1. TiAgAl3 (space group R3m), neutral Al interstitial, 35-atom cell: DFT (r2SCAN) electronic density of states near the Fermi level (within about 0.4 eV) 0.434 states/eV per atom
2. Hf5MoSi4 (space group P4/m), neutral Hf interstitial, 30-atom cell: optB88-vdW electronic density of states near the Fermi level (within about 0.4 eV) 0.513 states/eV per atom
3. Cs6Cd6SCl11Br6 (space group C2/m): DFT-PBEsol maximum site-projected spin moment 0.613 Bohr magnetons
4. TiNbMo (space group P3m1), (11-20) surface, 8.9 Å film: r2SCAN+D3(BJ)-ATM+SOC electron work function 4.5 eV
5. GaAl4P2As3 (space group R3m), Ge substituting for Ga, 1 in 4: DFT (r2SCAN) a-axis length 3.963 angstrom, c-axis length 48.32 angstrom, average distance from the impurity site to the 4 nearest atoms 2.445 angstrom, change in average atomic volume 0.081 %
6. V5Ir (space group Cmmm), (100) surface, 4.3 Å film: hybrid DFT (HSE06) electron work function 4.6 eV
7. CuMo15N16 (space group P3m1): DFT-PBEsol electronic density of states near the Fermi level (within about 0.4 eV) 0.438 states/eV per atom
8. TiZrGe (space group Ima2): DFT (r2SCAN) enthalpy of formation -0.7 eV atom⁻¹
9. PtHf4S10 (space group C2/m): r2SCAN+D3(BJ) (remark: doubtful) electron effective mass 0.95 m_e
10. ordered Mg0.4Cd0.2Zn0.4S (space group I-4m2), (100) surface plane, film 7.8 angstroms in thickness: N12 calculated band gap E_g 2.6 eV
11. NbFr2F6 (space group P-3m1): DFT-PBEsol a-axis length 6.404 angstrom, c-axis length 5.078 angstrom
12. SnPb4S3Se2 (space group Cm), (010) surface plane, film 6.3 angstroms in thickness: hybrid DFT (HSE06) average nearest-neighbor distance ⟨d_NN⟩ 2.647 angstrom, z_max − z_min of the slab's atomic positions 4.251 angstrom, minimum nearest-neighbour distance 2.382 angstrom